{"compound": "O vacancy with 2 added H atoms near the amorphous La2O3/amorphous HfO2 interface", "system": "0.5 Å from interface 1 on the amorphous HfO2 side", "method": "HSE06", "remark": "one site in one model; its depth differs with its charge", "net spin magnetic moment in charge state +1 [Bohr magnetons]": 1, "maximum Hirshfeld spin moment on a single atom (La), charge state +1 [Bohr magnetons]": 0.22}
{"compound": "amorphous InGaZnO_x (In/Ga/Zn molar ratio 1/1/4)", "system": "H atom (neighbours Ga at 1.64 Å (which has 3 O), Zn at 1.83 Å (3 O); nearest O at 2.80 and 2.80 Å) at an O vacancy holding one H (charge +1; as H on metal; the missing O was bonded to 1 In, 1 Ga and 2 Zn; nearest metals Ga at 1.8 Å, Zn at 2.0 Å, In at 2.5 Å, Zn at 2.6 Å and Ga at 3.2 Å)", "method": "r2SCAN", "remark": "such values missed their lab check, which had only other elements; a learned potential made the glass", "nuclear quadrupole coupling constant C_Q of ²H [MHz]": 0.060, "EFG tensor asymmetry": 0.42}